Compound; Case; Method; Remark; Result
Rh(111)/Pca2_1-Hf₀.₅Zr₀.₅O₂(111)/Rh(111) junction in short circuit; 6 cation planes thick, ordered alloy, fcc Rh strained to fit the film, abrupt single-domain model, polarization counted from cubic fluorite, polarized from bottom to top, with one O vacancy just above cation plane 1 from the bottom (by its place in the cubic fluorite), on a site that is threefold in the bulk, one per 45 Å², neutral cell; LDA on r2SCAN+rVV10 geometries; "not checked against measurements; the vacancy moved to another sort of site, and these values are for that one"; VFE (uncorrected, relative to O₂ at 0 K) 3.19 eV
a shorted capacitor of wurtzite AlN (0001) between Ni-ended NiSi2(001) electrodes; 8 cation planes thick, fluorite-type NiSi2 strained to fit the film, abrupt single-domain model, polarized from bottom to top, with one N vacancy in the outermost layer at the top interface, one per 75 Å², neutral cell; PBEsol on r2SCAN+rVV10 geometries; "not checked against measurements; an electrode reconstructed"; VFE (uncorrected, relative to N₂ at 0 K) 3.17 eV
wurtzite-phase Al₀.₆₇Sc₀.₃₃N(0001) layer between two aluminum (111) contacts held at the same potential; 8 cation planes thick, ordered alloy with zigzag chains of the rarer cation, fcc Al strained to fit the film, abrupt single-domain model, polarized from bottom to top, with one N vacancy in the outermost layer at the top interface, one per 55 Å², neutral cell; PBEsol with a finer k-mesh on r2SCAN+rVV10 geometries; "not checked against measurements; an electrode reconstructed"; VFE (uncorrected, relative to N₂ at 0 K) 3.58 eV
wurtzite-phase Al₀.₆₇Sc₀.₃₃N(0001) layer between two molybdenum (110) contacts held at the same potential; 8 cation planes thick, ordered alloy with zigzag chains of the rarer cation, bcc Mo strained to fit the film, abrupt single-domain model, polarized from bottom to top, with one N vacancy in the layer of cation plane 6 from the bottom, one per 83 Å², neutral cell; r2SCAN+rVV10; not checked against measurements; "VFE (uncorrected, relative to N₂ at 0 K) 4.67 eV; ΔN_e (Bader, defect to bottom electrode's own atoms) 0.16; ΔN_e (Bader, defect to top electrode's own atoms) 0.08"
wurtzite-phase AlN(0001) layer between two aluminum (111) contacts held at the same potential; 8 cation planes thick, fcc Al strained to fit the film, abrupt single-domain model, polarized from bottom to top, with one N vacancy in the layer of cation plane 6 from the bottom, one per 58 Å², neutral cell; RPBE on r2SCAN+rVV10 geometries; "not checked against measurements; an electrode reconstructed"; VFE (uncorrected, relative to N₂ at 0 K) 4.67 eV